DFT results

Calculations on Hf2RhGa (P4/mmm) with DFT (PBEsol) yield a volume of 17.3 Å³ per atom.
With DFT (PBEsol), we obtain for Zn2As (P4/nmm) a volume of 16.5 Å³ per atom.
Calculations on SrO3 (Aea2) with optPBE-vdW yield a volume of 14.8 Å³ per atom.
With PET-OMAD-S (machine-learned potential), we obtain for HfTi4VN6 (P4/mmm) a volume of 9.6 Å³ per atom.
Calculations on ordered Sn0.5Ge0.5Se0.5Te0.5 (P4mm) (under 4.5 GPa pressure) with DFT-LDA yield a volume of 24.2 Å³ per atom.
Calculations on wurtzite AlP (P63mc) (+2% biaxial strain in the (0001) plane) with r2SCAN meta-GGA yield a volume of 21.1 Å³ per atom.
Calculations on Sn3Se4Te2 (P3m1) (under 2 GPa pressure) with r2SCAN+D3(BJ)-ATM+SOC yield a volume of 26.8 Å³ per atom.
With DFT (PBEsol), we obtain for Sr3TiAl2O9 (P-3m1) a volume of 11.2 Å³ per atom.
Calculations on SnPbSeTe (C2) with optB86b-vdW yield a volume of 31.1 Å³ per atom.
Calculations on TlGeSbCl6 (P312) with OFR2 yield a volume of 30.5 Å³ per atom.
Calculations on SrMn2Sb2 (I4/mmm) (under 0.5 GPa pressure) with r2SCAN+rVV10 yield a volume of 25.7 Å³ per atom.
With PET-OMAD-S (machine-learned potential), we obtain for In2Ga5Sb4As3 (Cm) a volume of 27.5 Å³ per atom.